First-principles data

low-density non-crystalline InGaZnO4 (mass density 5.53 g/cm³), O atom (bonded to 3 In; 3.96 Å from the defect) at interstitial H (charge -1; as a hydroxyl; nearest metals In at 2.5 Å, In at 2.7 Å, Ga at 2.9 Å, In at 3.0 Å and Ga at 3.0 Å) by LAK on r²SCAN geometries (remark: such values missed their lab check; a learned potential made the glass; it may ionize in a larger cell; metals trap two of the electrons, and in HSE06 such forms are almost never as stable as charge +1) -> ¹⁷O QCC (C_Q) 4.21 MHz